bcc Mo Σ5 (210)[001] symmetrical tilt grain boundary with Se impurity, 1 solute atom per 0.89 nm²
functional: r²SCAN
remark: only its sign was checked against measurements
Rice-Wang change in cleavage work per impurity atom (negative when embrittling), impurity left in place on cleavage: -2.61 eV
ΔW_sep (solute at its as-cleaved surface site): -0.47 J/m^2

Nb at the Σ11 (113)[11̄0] symmetric tilt grain boundary of fcc Cu, 1 solute atom per 0.85 nm²
functional: r²SCAN
remark: only its sign was checked against measurements
Rice-Wang change in cleavage work per impurity atom (negative when embrittling), impurity left in place on cleavage: 0.83 eV
ΔW_sep (solute at its as-cleaved surface site): 0.16 J/m^2

Mo at the coincidence interface of Ir(111) with Ta-terminated WC-type TaN(0001), one solute atom per 1.02 nm², matched at 16:13 surface cells, rotated by 13.9°, TaN strained by 2.7% and 2.7%
functional: RPBE
remark: the same calculation in r2SCAN missed its lab check; an idealized interface, with no sites tried inside the TaN; the conductor would break within itself first
Rice-Wang ΔW_sep per solute, solute retained on the cleaved Ir surface (< 0 embrittling): -0.35 eV

Hf at the Mo/TiN coincidence phase boundary, (110) plane of Mo against the N-terminated (111) plane of TiN, solute coverage 1 atom per 0.98 nm², 14:13 coincidence cell, 0.8° rotation, TiN strained 0.2% and -2.7%
functional: r²SCAN
remark: this method missed its lab check; an idealized interface, with no sites tried inside the TiN; the fracture surfaces are metastable
Rice-Wang embrittlement energy per solute atom, signed negative for embrittlers and positive for cohesion enhancers, solute ending up on the TiN fracture surface: -2.32 eV
change in ideal work of separation per unit area on solute segregation, solute remaining on the TiN surface: -0.38 J/m^2